Compound; Space group; Theory; Result
NH4Eu(SO4)2; P2_1/c, No. 14; r2SCAN+rVV10; "Bader partial charge averaged over N sites -1.16 e; Bader partial charge averaged over H sites 0.51 e; Bader partial charge averaged over Eu sites 2.23 e; Bader partial charge averaged over S sites 4.08 e; Bader partial charge averaged over O sites -1.41 e"
LaZr9O20; P1, No. 1; DFT-r2SCAN; "Bader partial charge averaged over La sites 2.17 e; Bader partial charge averaged over Zr sites 2.69 e; Bader partial charge averaged over O sites -1.32 e"
Rb3As2Cl9; P-3m1; r2SCAN+rVV10; "Bader partial charge averaged over Rb sites 0.89 e; Bader partial charge averaged over As sites 1.36 e; Bader partial charge averaged over Cl sites -0.60 e"
MgCoSn; Pnma, No. 62; DFT-r2SCAN; "Bader partial charge averaged over Mg sites 1.55 e; Bader partial charge averaged over Co sites -0.87 e; Bader partial charge averaged over Sn sites -0.68 e"
CoSb2; Pnnm; DFT-r2SCAN; "Bader partial charge averaged over Co sites -0.21 e; Bader partial charge averaged over Sb sites 0.10 e"
C10H8BrS8; C2/c, No. 15; r2SCAN+rVV10; "Bader partial charge averaged over C sites -0.24 e; Bader partial charge averaged over H sites 0.10 e; Bader partial charge averaged over S sites 0.29 e; Bader partial charge averaged over Br sites -0.74 e"
fcc Fe23B6; -; DFT-r2SCAN; "Bader partial charge averaged over Fe sites 0.24 e; Bader partial charge averaged over B sites -0.92 e"
YSc3O; P2_1/c, No. 14; DFT-r2SCAN; "Bader partial charge averaged over Y sites 0.13 e; Bader partial charge averaged over Sc sites 0.48 e; Bader partial charge averaged over O sites -1.58 e"
La4N2Te2Se; C2/m, No. 12; r2SCAN+rVV10; "Bader partial charge averaged over La sites 1.80 e; Bader partial charge averaged over N sites -1.67 e; Bader partial charge averaged over Te sites -1.28 e; Bader partial charge averaged over Se sites -1.29 e"
La2Rh5Ga2Sn; P4/mbm, No. 127; DFT-r2SCAN; "Bader partial charge averaged over La sites 1.48 e; Bader partial charge averaged over Rh sites -0.75 e; Bader partial charge averaged over Ga sites 0.25 e; Bader partial charge averaged over Sn sites 0.30 e"
Rb5Zr4F21; P21; DFT-r2SCAN; "Bader partial charge averaged over Rb sites 0.93 e; Bader partial charge averaged over Zr sites 2.87 e; Bader partial charge averaged over F sites -0.77 e"
Sc4AuC2; Cmcm, No. 63; DFT-r2SCAN; "Bader partial charge averaged over Sc sites 1.61 e; Bader partial charge averaged over Au sites -1.97 e; Bader partial charge averaged over C sites -2.24 e"